Computed values

Crystal; Symmetry; Case; Method; Remark; Result
Zr2ZnC (zirconium zinc carbide); -; (001)-oriented film, roughly 9 angstroms thick, using the ordered phase's crystallographic axes, outermost zinc atoms replaced by mercury; PBEsol; -; "mean distance to the nearest neighbour 2.365 Å; height between the outermost atoms 7.082 Å; distance from a replaced site to the nearest atom of the rest of the film 2.885 Å"
CrCo5; -; (100) film, about 7 Å thick ({110} on the underlying cubic axes), with Rh for the outermost Co; PBEsol; doubtful; "mean distance to the nearest neighbour 2.424 Å; height between the outermost atoms 6.237 Å; distance from a replaced site to the nearest atom of the rest of the film 2.457 Å"
Ca-Zn-Pb compound CaZnPb; -; (10-10)-oriented film, thickness of about 12 Å, with substitution of the outermost Zn by Ga; PBEsol; -; "mean distance to the nearest neighbour 2.933 Å; height between the outermost atoms 11.22 Å; distance from a replaced site to the nearest atom of the rest of the film 2.906 Å"
Ta-Fe compound Ta7Fe6; R-3m, No. 166; (10-11) slab, t_film = 12.5 Å; PBEsol; -; "mean distance to the nearest neighbour 2.524 Å; distance between the film's outermost nuclei 11.74 Å; shortest distance between two atoms 2.314 Å"
MnTiF6 (manganese titanium fluoride); Fm-3m, No. 225; (001) slab, t_film = 15.8 Å; HSE06; -; "mean distance to the nearest neighbour 1.885 Å; distance between the film's outermost nuclei 15.73 Å; shortest distance between two atoms 1.753 Å"
Fe-Ir-Rh compound FeIr2Rh; -; (100)-oriented film, ~8 Å slab cut parallel to {110} of the tetragonal parent structure, with Ru occupying the outermost Fe sites; PBEsol; -; "mean distance to the nearest neighbour 2.579 Å; height between the outermost atoms 5.578 Å; distance from a replaced site to the nearest atom of the rest of the film 2.602 Å"
ordered ZnS0.75Te0.25(11-20); R3m, No. 160; t_film = 7.8 Å; HSE06; -; "mean distance to the nearest neighbour 2.331 Å; distance between the film's outermost nuclei 7.136 Å; shortest distance between two atoms 2.270 Å"
La-Zn-Al compound LaZnAl; Imm2, No. 44; (100) slab, t_film = 4.6 Å; r2SCAN; -; "mean distance to the nearest neighbour 2.830 Å; distance between the film's outermost nuclei 2.623 Å; shortest distance between two atoms 2.655 Å"